First-principles data

Calculations on SiHN(C(CH3)(NCH(CH3)2))(CH(CH3)2) adsorbed on Ni/Si-terminated NiSi(111) with optB88-vdW//rev-vdW-DF2 (remark: the same calculation in rev-vdW-DF2 missed its lab check; the surface itself rearranges) yield a formation energy (gas-phase reference states: CH<sub>4</sub>, NH<sub>3</sub>, SiH<sub>4</sub>, H<sub>2</sub>) of 4.29 eV.
With RPBE//rev-vdW-DF2, we obtain for CHCHCHCHCHC/Rh(111) (remark: the same calculation in rev-vdW-DF2 missed its lab check) a formation energy relative to CH<sub>4</sub>(g) and H<sub>2</sub>(g) of 7.50 eV.
With r2SCAN meta-GGA, we obtain for a peroxide center from intrinsic hole trapping (q = +2) in InGaZnO<sub>4</sub> quenched to the amorphous state at 3 K/ps (on atoms within a few Å of an O site at the top of the valence band, originally bonded to Ga at 1.82 Å, Zn at 1.98 Å, Zn at 2.02 Å, Zn at 2.11 Å, Fermi level at the conduction band minimum, against the perfect film) (remark: a learned potential made the glass; not checked against measurements, and a related check on crystals missed; one site in one model) an energy of formation for charge state +2 of 2.83 eV.
Calculations on NH<sub>2</sub>(ads) on Ru(0001) with an initial acetylacetonate coverage of 2.5 per nm² (1.59 nm² cell, acac: acetylacetonate) with RPBE//rev-vdW-DF2 (remark: the same calculation in rev-vdW-DF2 missed its lab check on clean surfaces) yield a formation energy relative to NH<sub>3</sub>(g) and H<sub>2</sub>(g) of -0.08 eV.
Calculations on Ru(tmm) adsorbed on Al-terminated RuAl(100) precovered with 1.9 tmm per nm² (1.07 nm² cell, tmm: trimethylenemethane) with rev-vdW-DF2 (remark: this method missed its lab check on clean surfaces) yield a formation energy E<sub>f</sub> with respect to solid ruthenium and gaseous CH<sub>4</sub> and H<sub>2</sub> of 3.93 eV and a change in E<sub>ads</sub> with respect to the pristine surface (positive = less strongly bound) of -0.07 eV.
Calculations on CH<sub>2</sub>CCH/Mo(321) with r2SCAN+rVV10//rev-vdW-DF2 (remark: the same calculation in rev-vdW-DF2 missed its lab check) yield a formation energy relative to CH<sub>4</sub>(g) and H<sub>2</sub>(g) of 1.89 eV.
Calculations on substitutional F at the O site in a-InGaZnO with In:Ga:Zn = 10:1:1 (mean over sites, Fermi level at the conduction band minimum, against ½F<sub>2</sub> and ½O<sub>2</sub>) with HISS (remark: a learned potential made the glass; not checked against measurements; some sites trap no further electrons) yield an energy of formation for charge state +1 of -1.05 eV.
With rev-vdW-DF2, we obtain for cyclo[CCHCHCHCH]* on Al/Sc-terminated Al<sub>3</sub>Sc(111) (remark: this method missed its lab check) a formation energy relative to CH<sub>4</sub>(g) and H<sub>2</sub>(g) of 4.89 eV.
Calculations on the cyclic adsorbate CH<sub>2</sub>CHCHCHCHCH on the Si termination of TiSi(210) (lattice constants a > c > b) with optB88-vdW//rev-vdW-DF2 (remark: the same calculation in rev-vdW-DF2 missed its lab check) yield a formation energy relative to CH<sub>4</sub>(g) and H<sub>2</sub>(g) of 5.93 eV.
With rev-vdW-DF2, we obtain for surface-bound CHCHC on aluminum-terminated Al<sub>3</sub>Ti(110) (remark: this method missed its lab check) a formation energy relative to CH<sub>4</sub>(g) and H<sub>2</sub>(g) of 3.66 eV.
Calculations on interstitial O in amorphous In-Ga-Zn oxide (In:Ga:Zn = 1:1:2) (at a site where it rests at charge 0 as a peroxide ion, with O bonded to Ga at 1.90 Å, In at 2.47 Å, and O bonded to Ga at 1.89 Å, Zn at 2.03 Å, Fermi level at the conduction band minimum, against ½O2) with HSE06 hybrid DFT (remark: a learned potential made the glass; not checked against measurements, and a related check on crystals missed; a single hole may be bound too weakly; one site in one model; a lower form of another sort isn't counted) yield an energy of formation for charge state -1 of 1.06 eV.
Calculations on interstitial hydrogen in amorphous indium gallium zinc oxide (In:Ga:Zn = 2:1:1) (site-averaged, E<sub>F</sub> at the CBM, relative to ½H<sub>2</sub>) with HISS (remark: a learned potential made the glass; not checked against measurements; some of its traps are shallow in r2SCAN, and may ionise in a larger cell) yield an energy of formation for charge state -1 of 0.55 eV.
With HISS, we obtain for an O vacancy near the interface of SiO2 on the polar faces of GaN (4.8 Å into the amorphous SiO2 from interface 2, the N face, (000-1), of GaN against SiO2, at a site bonded to 2 Si, Fermi level at the VBM of GaN, against O2 molecules) (remark: one site in one model; a nearby site is lower; a lower state of another sort isn't counted; not checked against measurements) a formation energy for a defect charge of +2 of 2.56 eV.
Calculations on CH<sub>3</sub>C(O)<sub>2</sub>CHC(CH<sub>3</sub>)O/Ir(111) with rev-vdW-DF2 (remark: this method missed its lab check) yield a formation energy relative to CH<sub>4</sub>(g), H<sub>2</sub>O(g) and H<sub>2</sub>(g) of 4.80 eV.
Calculations on Mo(NH<sub>2</sub>)F/β-Mo<sub>2</sub>N(001) (mixed Mo/N termination) with RPBE//rev-vdW-DF2 (remark: the same calculation in rev-vdW-DF2 missed its lab check) yield a formation energy relative to Mo(s), HF(g), NH<sub>3</sub>(g) and H<sub>2</sub>(g) of -0.83 eV.
With HSE06 hybrid DFT, we obtain for an O vacancy near the interface of amorphous SiO2 on amorphous InGaZnO4 (model 2) (3.2 Å into the amorphous InGaZnO4 from interface 1, at a site bonded to 2 Ga + 1 Zn, Fermi level at the VBM of amorphous InGaZnO4, against O2 molecules) (remark: one site in one model; not converged with the cell's size; not checked against measurements) a formation energy for a defect charge of +1 of 2.02 eV and a formation energy for a defect charge of 0 of 4.01 eV.
Calculations on atomic H adsorbed on Al/Ni-terminated NiAl(110) precovered with 0.6 Ni(Cp) per nm² (periodic surface cell of 1.64 square nanometres) with rev-vdW-DF2 (remark: this method missed its lab check on clean surfaces) yield a formation energy referenced to gas-phase H<sub>2</sub> of -0.35 eV.
With optB88-vdW//rev-vdW-DF2, we obtain for CH<sub>3</sub>NC(CH<sub>3</sub>)NCH<sub>2</sub>O/Cu(111) (remark: the same calculation in rev-vdW-DF2 missed its lab check) a formation energy (gas-phase reference states: CH<sub>4</sub>, NH<sub>3</sub>, H<sub>2</sub>O, H<sub>2</sub>) of 4.33 eV.
With rev-vdW-DF2, we obtain for atomic O adsorbed on Mo/Si-terminated tetragonal MoSi2(110) (remark: this method missed its lab check) a formation energy relative to H<sub>2</sub>O(g) and H<sub>2</sub>(g) of -1.01 eV.
Calculations on Cp adsorbed on Hf/N-terminated HfN(100) with r2SCAN+rVV10//rev-vdW-DF2 (remark: the same calculation in rev-vdW-DF2 missed its lab check; the program warned about an electronic state) yield a formation energy relative to CH<sub>4</sub>(g) and H<sub>2</sub>(g) of 4.45 eV.
Calculations on SiI adsorbed on Si-terminated MnP-type RhSi(011) (axes b < a < c) with optB88-vdW//rev-vdW-DF2 (remark: the same calculation in rev-vdW-DF2 missed its lab check; some starts fell apart, so it may be short-lived) yield a formation energy relative to SiH<sub>4</sub>(g), HI(g) and H<sub>2</sub>(g) of -1.60 eV.
With HSE06 hybrid DFT, we obtain for one added water molecule (whole or as two hydroxyls) in amorphous In-Ga oxide (In:Ga = 1:2) (at a site beside a void where it rests at charge 0 as two hydroxyls, with O bonded to Ga at 1.92 Å, Ga at 2.12 Å, In at 2.48 Å, and O bonded to Ga at 1.98 Å, Ga at 1.98 Å, Fermi level at the conduction band minimum, against water vapour) (remark: a learned potential made the glass; not checked against measurements, and a related check on crystals missed; without dispersion; one site in one model) an energy of formation for charge state 0 of -0.91 eV.
Calculations on Si-terminated TaSi<sub>2</sub>(10-12) with an adsorbed C atom with optB88-vdW//rev-vdW-DF2 (remark: the same calculation in rev-vdW-DF2 missed its lab check; the surface itself rearranges) yield a formation energy relative to CH<sub>4</sub>(g) and H<sub>2</sub>(g) of 1.81 eV.
With HISS, we obtain for one added water molecule (whole or as two hydroxyls) in amorphous In-Ga oxide (In:Ga = 2:1) (at a site beside a void where it rests at charge 0 as two hydroxyls, with O bonded to In at 2.12 Å, In at 2.27 Å, In at 2.50 Å, and O bonded to Ga at 1.99 Å, In at 2.12 Å, Fermi level at the conduction band minimum, against water vapour) (remark: a learned potential made the glass; not checked against measurements, and a related check on crystals missed; without dispersion; one site in one model) an energy of formation for charge state 0 of -1.25 eV.